Crystal & Symmetry & Case & Functional & Remark & Result \\
\hline
Hf-Mn-Co compound Hf$_{2}$MnCo$_{3}$ & R$\bar{3}$m & Ru on the Co site ($\mathrm{Ru_{Co}}$), 1 in 12 & MACE-MPA-0 (machine-learned potential) & - & substitution energy 0.0 eV \\
In-Au-Sn-Bi compound InAu$_{2}$SnBi & C2/m & (010) face, 4.4 Å film & HSE06 & doubtful: it includes the strain energy of another functional's geometry & surface energy 0.4 J/m² \\
indium tin antimonide (InSnSb) & R3m & Cd on the In site ($\mathrm{Cd_{In}}$) (site 1 of 2), 1 in 8 & r2SCAN & - & substitution energy 0.1 eV \\
InSiTeS$_{2}$ & - & atomically thin sheet & vdW-DF3-opt2 & doubtful: it includes the strain energy of another functional's geometry & energy of mixing from InSiTe3 and InSiS3 as such sheets 8.139 meV/atom \\
cobalt palladium zirconium silicide (CoPd$_{3}$Zr$_{2}$Si$_{4}$) & C222 & - & PBEsol & - & bulk modulus 178 GPa \\
indium vanadium oxide (In$_{2}$VO$_{5}$) & Cmcm & - & r2SCAN+D3(BJ)-ATM & - & largest spin moment on one atom 0.842 μB \\
PtPd$_{2}$Te$_{3}$Se$_{3}$ & P3m1 & (11$\bar{2}$0) face, 3.9 Å film & r2SCAN & - & density of states within about 0.2 eV of the Fermi level 0.430 states/eV per atom \\
Ca-Rh-Ga compound CaRhGa$_{3}$ & I4mm & neutral Ga-on-Rh antisite defect ($\mathrm{Ga_{Rh}}$), 25-atom cell, from the pure elements & PBEsol & - & formation energy 0.6 eV \\